DFT results

| Crystal | Case | Method | Remark | Mean bond distance between the aluminum atom and its first neighbours [Å] | Distance from Al to its closest neighboring atom [Å] | Longest bond distance from Al to its first coordination shell [Å] | Displacement of the Al atom from its ideal lattice site [Å] | Average bond length of the replaced host atom before doping [Å] |
|---|---|---|---|---|---|---|---|---|
| Al-doped α-Ga2O3 (R-3c) with 3.12% of the Ga sites substituted (1.3×10²¹ cm⁻³) | periodic array of neutral dopants, at the undoped r2SCAN lattice, site symmetry 3 | r²SCAN | not checked against measurements | 1.935 | 1.882 | 1.988 | 0.06 | 1.999 |